Formula	Functional	E_a from the adsorbed reactant [eV]
CHCHCHCHCCHCH(a) → CHCHCCHCH(a) + C2H2(a) on the rhodium (100) surface	RPBE//rev-vdW-DF2	0.96